formula, space group, functional, energy barrier for polarization reversal [meV atom⁻¹]
Bi2 Mn1 O6 Ti1, #146, "r²SCAN+U, an upper bound", 76.2